DFT results

Calculations on the (010) surface of AgTl2CrCl6 (space group C2/m) (6.9 Å film) with HISS yield a computed VBM–CBM gap of 3.54 eV.

With HSE06+D3, we obtain for BiIn2Sb3Te9 (space group Cm) a computed VBM–CBM gap of 0.28 eV.

Calculations on SrYAu2Zn2 (space group P-3m1) with DFT (PBEsol) yield a computed VBM–CBM gap of 0.00 eV.

Calculations on the (0 0 1) face of Ge5Si (space group P21) (film thickness: 11.8 Å, termination: H) with HSE12 yield a computed VBM–CBM gap of 1.82 eV.